According to r²SCAN, pseudobrookite-type Sc2TiO5 has a cell volume per atom of 12.5 A^3/atom. According to r²SCAN, Na2CdZnF6 (space group R-3) has a computed electronic band gap of 4.16 eV. At the r2SCAN+rVV10 level, rhombohedral RbInSb2Te4 (space group No. 166) shows a formation energy from the elements of -0.40 eV atom⁻¹. At the an independent-particle absorption spectrum (r2SCAN, shifted to HSE06's gap) level, orthorhombic K2Te3 (space group No. 71) (gap: HSE06, wavelength: 589, thickness: 500) shows a computed absorption onset relative to the band gap of 0.62 eV, a spread of the absorption onset energy E_onset between polarisations of 1.25 eV and a theoretical maximum solar cell efficiency for a film 500 nm thick of 16.0 %.